Computed values

Cu2In2SSe3 (space group C2), uniaxial ε_[010] = +1.6%, ε⊥ = 0 by WC -> energy relative to the unstrained cell 1.474 meV/atom, uniaxial stress, positive in tension 1.221 GPa
tungsten niobium sulfide W3NbS8 (space group P-6m2), +3% (0001) biaxial strain, out-of-plane dimension fixed by PBE+D3(BJ) -> energy relative to the unstrained cell 26.30 meV/atom, mean in-plane stress, positive in tension 7.719 GPa
strontium calcium silicide SrCa3Si8 (space group C222), -3.6% axial strain in the [010] direction by PET-OMat-S (machine-learned potential) -> energy relative to the unstrained cell 14.28 meV/atom, uniaxial stress, positive in tension -5.976 GPa
CsSc3Au2Te6 (space group C2/m), +0.75% uniaxial strain along [010] by DFT-LDA -> energy relative to the unstrained cell 0.222 meV/atom, uniaxial stress, positive in tension 0.349 GPa
GeSi2Sn (space group P3m1), uniaxial ε_[11-20] = +1.6%, ε⊥ = 0 by GFN1-xTB (tight binding) -> energy relative to the unstrained cell 1.930 meV/atom, uniaxial stress, positive in tension 1.588 GPa
HfTiVN3 (space group I4mm), -0.5% biaxial strain in the (001) plane by MACE-MPA-0 (machine-learned potential) -> energy relative to the unstrained cell 0.869 meV/atom, mean in-plane stress, positive in tension -2.749 GPa
titanium nickel aluminum antimonide Ti2Ni2AlSb (space group R3m), +0.8% isotropic strain within the (0001) plane by PET-OMat-S (machine-learned potential) -> energy relative to the unstrained cell 1.476 meV/atom, mean in-plane stress, positive in tension 1.785 GPa
barium cadmium arsenide Ba3Cd2As4 (space group C2/m), uniaxial ε_[010] = -3.6%, ε⊥ = 0 by PET-MAD-S 1.6+D3(BJ) (machine-learned potential) -> energy relative to the unstrained cell 10.27 meV/atom, uniaxial stress, positive in tension -3.184 GPa
barium titanium zirconium oxide Ba2TiZrO6 (space group P4/mmm), -1% axial strain in the [100] direction by PET-OMAD-S (machine-learned potential) -> energy relative to the unstrained cell 1.068 meV/atom, uniaxial stress, positive in tension -2.545 GPa
AgAl4 intermetallic (space group P-6m2), +2% (11-20) biaxial strain, out-of-plane dimension fixed by EAM (force field) (remark: doubtful: it relaxed to a cell whose proportions differ from the given one's by over 8%) -> energy relative to the unstrained cell 7.193 meV/atom, mean in-plane stress, positive in tension 2.563 GPa
GePt3Si2Ti3 (space group P-62m), -1% isotropic strain within the (0001) plane by DFT (PBEsol) -> energy relative to the unstrained cell 3.435 meV/atom, mean in-plane stress, positive in tension -3.407 GPa
LiAg intermetallic (space group P3m1), +1% axial strain in the [11-20] direction by PET-OMat-S (machine-learned potential) -> energy relative to the unstrained cell 0.043 meV/atom, uniaxial stress, positive in tension 0.284 GPa
GaSe, sheet, +2% biaxial strain in its plane by DFT (r2SCAN) -> energy relative to the unstrained cell 7.189 meV/atom, mean in-plane stress, positive in tension 1.778 N/m
HfMo3N4 (space group P-3m1), -1.5% biaxial strain in the (0001) plane by SevenNet-0 (machine-learned potential) -> energy relative to the unstrained cell 7.883 meV/atom, mean in-plane stress, positive in tension -7.740 GPa
Cd4SSe2Te (space group Cm), -3% uniaxial strain along [010], other dimensions held by DFT (PBE) (remark: doubtful) -> energy relative to the unstrained cell 6.522 meV/atom
potassium tantalum niobium oxide K2TaNbO6 (space group Pm), uniaxial ε_[001] = +4.5%, ε⊥ = 0 by DFT (PBEsol) -> energy relative to the unstrained cell 11.21 meV/atom, uniaxial stress, positive in tension 5.551 GPa